Simulation summary

hexagonal ThMgHg [P-62m, hexagonal] / r²SCAN / nearest neighbours (Mg–Hg) 2.93 Å / nearest neighbours (Th–Hg) 3.20 Å